PBE+D3(BJ) predicts that Ga2S2Se (space group P-3m1, No. 164) has a density of states within about 0.2 eV of the Fermi level of 0.420 states/eV per atom.
PBEsol gives Fe2LiNaP2 (space group P4mm, No. 99) (+1% (001) biaxial strain, out-of-plane dimension fixed) a density of states within about 0.2 eV of the Fermi level of 0.434 states/eV per atom, an energy relative to the unstrained cell of 1.824 meV/atom and a mean in-plane stress, positive in tension of 2.043 GPa.